First-principles data

Sn2ZnGeO4 [No. 8], +2.4% equibiaxial strain in (100)
functional: MACE-MPA-0 (machine-learned potential)
ΔE vs. the undeformed cell: 7.604 meV atom⁻¹
mean in-plane stress σ_∥ (positive = tensile): 2.895 GPa

AlGaMn4B4 [No. 65], (010) plane strained biaxially by +2%, remaining dimensions unchanged
functional: DFT-PBEsol
remark: doubtful
ΔE vs. the undeformed cell: 11.60 meV atom⁻¹

Pb2SSe [No. 123], (001) plane strained biaxially by +2.4%, remaining dimensions unchanged
functional: SCAN
ΔE vs. the undeformed cell: 12.92 meV atom⁻¹
mean in-plane stress σ_∥ (positive = tensile): 3.051 GPa

Ga2TeSe [No. 187], -1.2% equibiaxial strain in (0001)
functional: PBE+D3(BJ)
ΔE vs. the undeformed cell: 2.352 meV atom⁻¹
mean in-plane stress σ_∥ (positive = tensile): -1.177 GPa

marcasite-type ruthenium diarsenide, +2% equibiaxial strain in (001)
functional: DFT-PBE
ΔE vs. the undeformed cell: 15.68 meV atom⁻¹
mean in-plane stress σ_∥ (positive = tensile): 7.117 GPa

Ni2SrAs2 [No. 139], -1.2% equibiaxial strain in (001)
functional: MACE-MPA-0 (machine-learned potential)
ΔE vs. the undeformed cell: 1.603 meV atom⁻¹
mean in-plane stress σ_∥ (positive = tensile): -1.140 GPa

NaLiS2 [P3m1], +1% biaxial strain in the (0001) plane
functional: PBEsol+D3
ΔE vs. the undeformed cell: 0.984 meV atom⁻¹
mean in-plane stress σ_∥ (positive = tensile): 0.829 GPa

germanium disulfide [No. 72], (001) plane strained biaxially by +2.4%, remaining dimensions unchanged
functional: PET-OMat-S+D3(BJ) (machine-learned potential)
remark: doubtful: it relaxed to a cell whose proportions differ from the given one's by over 8%
ΔE vs. the undeformed cell: 2.265 meV atom⁻¹
mean in-plane stress σ_∥ (positive = tensile): 0.562 GPa

Bi2TeI [R-3m], -2.4% biaxial strain in the (0001) plane
functional: PBE+D3
ΔE vs. the undeformed cell: 6.993 meV atom⁻¹
mean in-plane stress σ_∥ (positive = tensile): -1.255 GPa

Ba3SrBi2 [Immm], -1.5% biaxial strain in the (010) plane
functional: PET-OMat-S (machine-learned potential)
ΔE vs. the undeformed cell: 2.849 meV atom⁻¹
mean in-plane stress σ_∥ (positive = tensile): -0.689 GPa

Ge5SiP6 [No. 8], uniaxial [100] strain of +1.2%
functional: PBE+D3(BJ)
ΔE vs. the undeformed cell: 0.247 meV atom⁻¹
uniaxial stress σ (positive in tension): 0.404 GPa

γ-potassium nitrate, uniaxial [1-100] strain of +3%
functional: DFT-PBE
ΔE vs. the undeformed cell: 0.918 meV atom⁻¹
uniaxial stress σ (positive in tension): 0.743 GPa

Na2IrO3 [C2/m], +0.75% uniaxial strain along [100]
functional: SevenNet-l3i5 (machine-learned potential)
ΔE vs. the undeformed cell: 0.264 meV atom⁻¹
uniaxial stress σ (positive in tension): 0.960 GPa

galaxite (manganese aluminate), -1.6% equibiaxial strain in (001)
functional: SevenNet-0 (machine-learned potential)
ΔE vs. the undeformed cell: 3.240 meV atom⁻¹
mean in-plane stress σ_∥ (positive = tensile): -3.229 GPa

scandium oxide [No. 167], uniaxially strained by -3% along [1-100], zero transverse strain
functional: DFT (r2SCAN)
ΔE vs. the undeformed cell: 11.37 meV atom⁻¹
uniaxial stress σ (positive in tension): -10.60 GPa

In3GaN4 [Pm], +1% biaxial strain in the (001) plane
functional: DFT (r2SCAN)
ΔE vs. the undeformed cell: 2.090 meV atom⁻¹
mean in-plane stress σ_∥ (positive = tensile): 2.474 GPa